Computed values

formula  case  functional  remark  ΔE_a,app (covered − clean), with gas-phase reference states [eV]
the reaction CH3CH(CH3)OH* → CH3C(CH3)OH* + H* on Rh(111) precovered with 1.9 (MeCp) per nm²  1.57 nm² cell  RPBE//rev-vdW-DF2  it binds differently on the clean surface; the clean surface's cell may differ in width  0.26